First-principles data

| crystal | space group | case | theory | remark | result |
|---|---|---|---|---|---|
| Ag2S3 | Fdd2 | Sb incorporated on the S sublattice (Sb_S) | the study of a defect (r²SCAN, along one configuration coordinate) | - | defect emission linewidth (FWHM) at room temperature 0.25 eV; Huang-Rhys factor of the defect 10.9 |
| Cu2InBSe4 | I-42m | - | r²SCANh | - | magnetic moment per atom 0.00 Bohr magnetons per atom |
| (1 1 2) LiIr4Al3 surface | I4/mmm | - | r²SCAN | - | specific surface energy 2.65 J m⁻² |
| Ce3Al | P63/mmc | - | r²SCAN | the magnetic order is undecided | magnetic moment per atom 0.00 Bohr magnetons per atom |
| CaCu2O4 | I41/a | - | the study of doping limits (r²SCAN, against HSE06's band edges) | - | E_CBM − E_pin for n-type doping -1.55 eV; p-type doping limit relative to the valence band maximum 0.57 eV; doping limit (lesser of n-type and p-type) -1.55 eV |
| Ca2SnGeSi2O10 | P-1 | - | r²SCAN | - | G 69 GPa; E 177 GPa |
| Nb2V2C3 | C2/m | - | r²SCAN | - | atomic volume 11.4 Å3/atom |
| AlZr6N3 | P21/m | - | r²SCAN | - | G 76 GPa; E 196 GPa |
| CdZn2O3 | Cc | - | r²SCAN | - | mass density 6.15 g/cm³; signed distance to the hull of all other phases (positive above) 47 meV per atom; E_coh 3.55 eV per atom |
| (1 1 0) A15 Nb3Si surface | Pm-3n | - | r²SCAN | - | specific surface energy 2.18 J m⁻² |
| PtSe4 | P21/c | - | r²SCAN+rVV10 | - | formation energy -0.20 eV per atom |
| ScTi4N6 | Cmcm | Cu at infinite dilution | r²SCAN | - | solution energy of Cu 1.44 eV; ΔH_sol(Cu) at saturation 1.44 eV; V(cell with one Cu solute) − V(pristine cell) 0.6 Å^3; ΔH_sol(saturation) − ΔH_sol(elemental reference) 0.00 eV |
| TbCuW2O8 | P-1 | - | HSE06 | 4f levels left out | theoretical minimum vertical gap between the valence and conduction bands 2.78 eV; theoretical energy gap including spin-orbit interaction 2.67 eV |
| MgMn9Co8Al18 | C2/m | - | r²SCAN | - | bulk modulus B0 102 GPa |
| Sr2Cu3Ge5 | Ibam | - | RPBE | −1.04 eV on another face | ΔE_COOH* (RPBE) -0.78 eV |
| HfTeSe4 | Cmc21 | - | r²SCAN+D4 | - | G 14 GPa; E 35 GPa |
| ZrCoZn | Cmcm | - | r²SCAN | - | G 67 GPa; E 171 GPa |
| (0 1 1) CeRuRh surface | Imma | - | r²SCAN | perhaps lowered by a distortion | specific surface energy 1.47 J m⁻² |
| ScSe3 | Cmcm | - | r²SCAN+D4 | - | atomic volume 21.1 Å3/atom |
| NbNi6Te2 | I-4m2 | - | r²SCAN | - | magnetic moment per atom 0.00 Bohr magnetons per atom |
| (0001) Ta2V2C3 surface | R-3m | - | r²SCAN | - | specific surface energy 2.26 J m⁻² |
| BaAgSF | P4/nmm | (101) surface | r²SCAN | - | specific surface energy 0.61 J m⁻² |
| AgHg7Cd16Se16S8 | P1 | - | r²SCAN+rVV10 | - | G 11 GPa; E 32 GPa |
| Fe14CoAl | Cmmm | - | r²SCAN | - | elongation of the equilibrium crystal shape 1.017; flatness of the equilibrium crystal habit 1; weighted surface energy γ̄ (Wulff shape) 2.53 J m⁻²; energy of formation for a particle 5 nanometres in size 0.154 eV per atom; equilibrium crystal shape (ECS) sphericity Ψ 0.97 |
| Ta2MoIr | Fm-3m | - | r²SCAN | - | atomic volume 16.3 Å3/atom |
| Li5Ni3Mn2O10 | P-1 | - | r²SCAN+U | - | mass density 4.70 g/cm³; signed distance to the hull of all other phases (positive above) 20 meV per atom |
| Nb2WMo2 | Cmcm | - | r²SCAN | - | theoretical band-gap energy 0.00 eV |
| (1 0 0) tungsten dinitride surface | Fd-3m | - | r²SCAN | - | ionization potential 6.18 eV |
| Sc3SeS3 | I4132 | (310) surface | r²SCAN | - | electron work function 3.84 eV |
| (1 0 1) Cu16HgZn7Ge8S32 surface | P-42m | - | r²SCAN | - | specific surface energy 0.55 J m⁻² |
| RhIr3 | P-6m2 | - | r²SCAN | - | mass density 19.96 g/cm³; signed distance to the hull of all other phases (positive above) 85 meV per atom; E_coh 6.64 eV per atom; density of states at the Fermi energy 1.24 per eV per atom |
| AlSiTe3 | P-31m | - | r²SCAN | - | G 14 GPa; E 34 GPa |